Ba3 Nb4 O12 (P4/mmm) / r²SCAN / mass per unit volume 6.09 g/cm3 / formation energy with respect to competing phases 9 meV/atom / atomization energy per atom 6.58 eV/atom / DOS(EF) 0.21 per eV per atom